Simulation summary

| Compound | Space group | Case | Method | Remark | Result |
|---|---|---|---|---|---|
| CrOZr3 | Cmcm, orthorhombic | - | r2SCAN | - | theoretical density 6.915 g/cm^3; ⟨dNN⟩ 2.372 angstrom; unit-cell parameter a 3.353 angstrom; lattice parameter b 11.29 angstrom; c-axis lattice parameter 8.671 angstrom; average distance d_avg from Cr to the 8 nearest atoms 2.742 angstrom |
| Au2CoMg3 | P4/mmm, tetragonal | - | PBEsol | - | mean atomic volume 16 Å³ per atom |
| Ti2PBi | P63/mmc | (11-20) surface, 9.1 Å film | r2SCAN+SOC | doubtful: it includes the strain energy of another functional's geometry | specific surface energy 1.4 J/m² |
| NPV3(110) surface | Cmcm, orthorhombic | t_film = 11.7 Å | PBEsol | - | specific surface energy 2.5 J/m² |